Simulation summary

DFT-r2SCAN predicts that Cd₆SnO₈ (space group Fm3̄m) (pressurized to 2 GPa) has a volume of 14 Å³ per atom.
DFT-PBEsol gives Sc2InSe (space group R-3m) (+3% uniaxial strain along [11-20], other dimensions held) a density of states within about 0.2 eV of the Fermi level of 0.568 states/eV per atom, a mean Fermi velocity of 3.733 10⁵ m/s, an energy relative to the unstrained cell of 6.928 meV/atom and a uniaxial stress, positive in tension of 3.355 GPa.
DFT-PBEsol gives MnFe2Pt2Pd5 (space group P4mm) a volume of 14 Å³ per atom.
SevenNet-0 (machine-learned potential) predicts that Mo₅Al₂ (space group R3̄m) has a lowest optical phonon at the zone centre (negative if imaginary) of -37.45 cm⁻¹.